Computed values

The Ge_Mg defect in magnesium zinc selenide MgZn₇Se₈ [F4̄3m, #216] (ordered phase of the alloy) was studied in DFT-HSE06 (remark: a further charge may be stable), where its most positive thermodynamically stable charge state equals 2 e and its minimum stable charge q_min equals 0.00 e.

Within DFT-r2SCAN, an O atom (bonded to 3 Ga at 1.83 to 1.92 Å) in a-GaZnO (Ga:Zn = 1:1) (pristine structure from quench run 8) (remark: such values missed their lab check; a learned potential made the glass) is found to have a ¹⁷O quadrupolar coupling constant C_Q of 5.15 MHz and an asymmetry η_Q of the quadrupole coupling tensor of 0.05.

Within r2SCAN+rVV10, the reaction O-SiCl3* + OH → O-SiCl2(OH)* + Cl (ligand's substitution by a radical; following O-H* + SiCl4 → O-SiCl3* + HCl; the grafted Si is bonded to one O of the surface) on OH-terminated α-cristobalite SiO₂(101) with 4.9 OH nm⁻² as single silanols (simulation cell of area 1.63 nm²) is found to have a ZPE(TS) − ZPE(adsorbed reactants) of 0.03 eV, a ZPE contribution to the barrier height measured from the separated reactants of 0.07 eV, a ZPE correction to the pre-reaction adsorption energy of 0.04 eV and a reaction zero-point energy change ΔZPE (infinitely separated reactants to infinitely separated products) of 0.12 eV.

Rh on Al's site in α-AlF3 [R-3c] was studied in DFT-r2SCAN (remark: this charge state isn't settled), where its distance between Rh and its nearest neighbor F in the +2 charge state equals 1.86 Å, its rhodium displacement from the lattice site in the +2 charge state equals 0.01 Å, its distance between Rh and its nearest neighbor F in the +1 charge state equals 1.91 Å, its rhodium displacement from the lattice site in the +1 charge state equals 0.00 Å, its distance between Rh and its nearest neighbor F in the 0 charge state equals 1.97 Å and its rhodium displacement from the lattice site in the 0 charge state equals 0.01 Å.

Within r2SCAN+rVV10, a zero-bias junction of FE Hf₀.₅Zr₀.₅O₂(001) (Pca2_1) with Ti-terminated TiN(111) on both sides (8 cation planes thick, ordered alloy, rock-salt TiN strained to fit the film, single domain, polarization counted from cubic fluorite, with Ga in place of all the outermost cations and 1/2 O removed for each outermost cation at its top interface, polarized toward the top interface, planes counted from the interface that the polarization points away from) (remark: not checked against measurements; an interface reacted) is found to have a DOS at the Fermi level in cation layer 1 of 0.22 per eV per cation, a DOS at the Fermi level in cation layer 2 of 0.0099 per eV per cation, a DOS at the Fermi level in cation layer 3 of 0.0011 per eV per cation, a DOS at the Fermi level in cation layer 4 of 9.3e-05 per eV per cation, a DOS at the Fermi level in cation layer 5 of 0.00011 per eV per cation and a DOS at the Fermi level in cation layer 6 of 0.0013 per eV per cation.

A Ga atom (bonded to 4 O; 3.92 Å from the defect) at an O vacancy (charge 0; the missing O was bonded to 3 Ga; nearest metals Ga at 1.4 Å, Ga at 1.5 Å, Ga at 2.8 Å, Ga at 3.2 Å and Ga at 3.3 Å) in amorphous Ga₂O₃ (a-Ga₂O₃) was studied in LAK on r2SCAN geometries (remark: such values missed their lab check; a learned potential made the glass), where its ⁷¹Ga C_Q equals 15.2 MHz.

An O atom (bonded to 2 In and 1 Ga; 3.34 Å from the defect) at interstitial H (charge -1; as H on metal; nearest metals Zn at 1.7 Å, In at 2.0 Å, Ga at 3.0 Å, In at 3.3 Å and Zn at 3.4 Å) in amorphous In-Ga-Zn-O (In:Ga:Zn = 3:2:1) was studied in LAK on r2SCAN geometries (remark: such values missed their lab check; a learned potential made the glass; usually not the lowest form at this charge; includes a lasting rearrangement of the glass), where its ¹⁷O quadrupolar coupling constant C_Q equals 5.64 MHz.

A surface O atom (bonded to 4 Zn; 0.1 Å below the adsorbate-free surface's top heavy atom) beside reacted NF3 (split into FN (on O) and 2 × F (on Zn)) on bare wurtzite ZnO(10-10) (coverage 0.75 per nm²) was studied in HSE06 ΔSCF on r2SCAN+rVV10 geometries (remark: its lab check passed, but had no case like this; other products may be lower), where its E_B(O 1s) (adsorbate-free surface E_vac = 0, calibrated to one experimental line) equals 534.94 eV and its oxygen 1s core-electron binding energy shift (ΔCEBE) from the same level in the substrate equals -0.43 eV.

Within PBEsol ΔSCF on r2SCAN+rVV10 geometries, a W atom (bonded to 6 F) of intact adsorbed WF6 on surface-fluorinated (1̄11)-oriented monoclinic HfO₂ (fluorine areal density 18.3 nm⁻²) (θ = 0.76 nm⁻²) (remark: not checked against measurements; the surface is metastable, as it has a lower form; a bond of the surface opens; less sure, as electrons probably drifted into a level that the hole pulls down; less sure for a transition metal in a compound) is found to have a W 4f7/2 chemical shift referenced to the tungsten atom bonded to 6 F in the free WF₆ molecule of -0.22 eV.

Within DFT-r2SCAN, F bound to the Ta vacancy in tantalum nitride Ta₄N₅ [I4/m, #87] (F with 2 Ta and 3 N neighbors) is found to have a Bader charge on F of -0.70 e and a F Bader volume of 9.4 Å^3.

The recoil ejection of MoF from the surface of initially bare Mo(100), then modified (added F: 1.3 per nm²) (kick along the outward normal to the group MoF as a whole with ligands that it shared with its neighbours, which has 9 Mo-Mo and 1 F-Mo bonds to the surface and whose Mo lies 1.69 Å below the highest atom, 0.79 nm² cell at 0 K, one trajectory after a recoil of 7.926 eV) was studied in r2SCAN molecular dynamics, where its out-of-plane translational kinetic energy of the MoF group at time 15.34 fs equals 6.54 eV, its out-of-plane translational kinetic energy of the MoF group at time 31.83 fs equals 4.88 eV, its out-of-plane translational kinetic energy of the MoF group at time 50.34 fs equals 3.65 eV, its out-of-plane translational kinetic energy of the MoF group at time 73.02 fs equals 2.62 eV, its out-of-plane translational kinetic energy of the MoF group at time 99.17 fs equals 1.82 eV and its out-of-plane translational kinetic energy of the MoF group at time 127.81 fs equals 1.22 eV.

Within r2SCAN + harmonic transition-state theory, an O vacancy in the interface region of SiO₂ on relaxed Si₀.₂₅Ge₀.₇₅(001) (5.4 Å into the amorphous SiO2 from interface 1, total charge 0, reaction: Si-Si + H2 → Si-H + H-Si) (remark: one path at one site in one model; may include a change elsewhere in the stack; only H's modes are counted; no tunnelling; not checked against measurements) is found to have a H/D KIE for the forward step at 125 °C of 1.9, a H/D KIE for the forward step at 400 °C of 1.9, a k_H/k_D for the reverse reaction at 125 °C of 2.6 and a k_H/k_D for the reverse reaction at 400 °C of 1.9.

the aqueous species CeF₃(OH)(H₂O)₃⁻ (capped octahedral, doublet) was studied in B3LYP-D4/C-PCM with 12 explicit outer waters, where its d_avg(Ce–F) equals 2.316 Å, its Ce–O(H) bond length (avg.) equals 2.460 Å, its d_avg(Ce–OH₂) equals 2.693 Å, its number of H-bonds donated by the solute to the outer waters equals 6 and its number of H-bonds accepted by the solute from the outer waters equals 7.

Within LDA on r2SCAN+rVV10 geometries, a free-standing (001) film of 6 cation layers cut from monoclinic (P21/c) HfO2 (2×1 cell, bare, doped with 1 Al for Hf and 1 F for O per 53 Å² cell, dopants in the outermost cation layer) (remark: not checked against measurements; includes a lasting rearrangement of the host) is found to have an incorporation energy per Al (corundum-type α-Al2O3 and HF → monoclinic HfO₂ and H₂O) of -1.723 eV per Al and a vacuum-level offset of the doped film minus that of the undoped film (dopant-side face relative to the opposite face) of 0.54 eV.

Within r2SCAN+rVV10, the reaction O-H* + ZnEt2 → O-ZnEt* + C2H6 (first ligand exchange) on GaN(0001) with every top Ga atom capped, three in four by OH and one in four by H₂O (surface supercell of 1.05 nm²) (remark: the polar slab has an unscreened field) is found to have a ZPE correction to the adsorption energy of the unreacted adsorbed state of 0.01 eV.

the transition state of the gas-phase silylation ScCp2Cl + SiH4 → Sc(SiH3)CpCl + CpH (singlet PES) was studied in ωB97X-D3(BJ), where its forming H–C bond length equals 1.20 Å and its Mayer bond order of the incipient H···C bond equals 0.66.

CH₃C(CH₂)CH₃* dissociating to CH₃C(CH₂)CH₂* + H* on Al/Cu-terminated θ-CuAl₂(101) was studied in optB88-vdW//rev-vdW-DF2 (remark: not checked against measurements; the surface itself rearranges), where its ΔE of reaction with adsorbates at infinite separation equals 0.02 eV.

An In atom (with a share of the trapped electrons; neighbours O at 2.14, 2.27, 2.34 and 2.42 Å; nearest metal Zn at 2.84 Å; 1.57 Å from the defect) at an O vacancy with one H 2.5 Å away (charge -1; as H on metal; the missing O was bonded to 2 In and 2 Zn; the metals nearest to the vacant site are In at 1.6 Å, In at 1.9 Å, In at 2.5 Å, Zn at 2.5 Å and Zn at 2.8 Å) in amorphous In-Ga-Zn-O (In:Ga:Zn = 5:1:6) was studied in r2SCAN ΔSCF (remark: not checked against measurements; a learned potential made the glass; it may ionize in a larger cell; metals trap two of the electrons, and in HSE06 such forms are almost never as stable as charge +1; includes a lasting rearrangement of the glass; without the cell's charged background, about 0.2 eV higher per unit of positive charge), where its E_B(In 3d) − ⟨E_B(In 3d, defect-free film)⟩ equals -0.05 eV.

Within PBEsol on r2SCAN+rVV10 geometries, a free-standing (111) slab of polar orthorhombic (Pca21) Hf₀.₅Zr₀.₅O₂ with 3 cation layers (c-axis polarization, plane-by-plane Hf/Zr alternation, top and bottom each with 4 × (2 F in place of one O) per 45 Å² cell) (remark: not checked against measurements; it may have no barrier to the lower form; only metastable) is found to have a ΔE_vac (P+ surface minus P− surface) of -0.62 eV.

Within r2SCAN on HSE06 geometries, a vanadium atom occupying a Si lattice site complexed with a Ge atom occupying a Si lattice site in 4H-SiC (4H polytype, charge 0, spin 1/2, on the hexagonal site of Si and the quasi-cubic site of Si, about Cs symmetry, nucleus: Si with 4 C at 1.86 to 1.89 Å, 3.13 Å from the atom with the most spin, mean of 2 alike) is found to have a Voronoi spin population of the atom of 0.010 electrons.

A C atom (in C6H7; bonded to H and 2 C, and to Si of the surface) of reacted Pt(MeCp)Me3 (split into C2H6Pt (on Ni and Si), C6H7 (on Ni and Si) and CH3 (on Si)) on clean NiSi(010) (Pnma setting, b the shortest axis) (θ = 0.89 nm⁻²) was studied in PBEsol ΔSCF on r2SCAN+rVV10 geometries (remark: its lab check passed, but had no case like this; the thin slab distorts; the surface is metastable, as it has a lower form; other products may be lower), where its binding energy of the C 1s photoemission line (zero at the Fermi level, calibrated using one measured line) equals 284.34 eV.

Within PBEsol ΔSCF on r2SCAN+rVV10 geometries, an F atom (bonded to W; accepting 2 H bonds from O) of intact adsorbed WF6 on β-Si3N4(0001) with 6.0 OH and 6.0 NH per nm² (coverage 0.67 per nm²) (remark: not checked against measurements; the surface is metastable, as it has a lower form; a bond of the surface opens) is found to have an E_B(F 1s) − E_B(F 1s, F bonded to W in WF₆ gas) of -3.03 eV.

Within transition-state theory with Eckart tunneling on ωB97M-V//ωB97X-D3(BJ) (ωB97X-V for some structures), the gas-phase protolysis Ru(Me-amd)2(CO)2 + HN(CH3)2 → Ru(N(CH3)2)(Me-amd)(CO)2 + HMe-amd (HMe-amd: N,N'-dimethylacetamidine, Me-amd: N,N'-dimethylacetamidinate) (remark: this method missed its lab check on rates; in ωB97M-V at 300 °C it's limited by the products' separation, so only an upper bound; overstated, as the saddle lies below the reactants) is found to have a base-10 logarithm of the high-pressure-limit probability of reaction per collision at 100 °C of -15.3, a base-10 logarithm of the high-pressure-limit probability of reaction per collision at 200 °C of -11.7, a base-10 logarithm of the high-pressure-limit probability of reaction per collision at 300 °C of -9.3 and a base-10 logarithm of the high-pressure-limit probability of reaction per collision at 400 °C of -7.6.

Within HSE06 on r2SCAN geometries, an O atom (bonded to 3 In; to 4 In without the defect; 3.39 Å from the defect) at an O vacancy (charge +2; the missing O was bonded to 3 In and 1 Zn; nearest metals Zn at 1.3 Å, In at 2.3 Å, In at 2.4 Å, In at 2.9 Å and Zn at 3.2 Å) in a-InZnO (In:Zn = 5:1) (remark: such values missed their lab check; a learned potential made the glass; includes a lasting rearrangement of the glass) is found to have a ¹⁷O quadrupolar coupling constant C_Q of 3.33 MHz.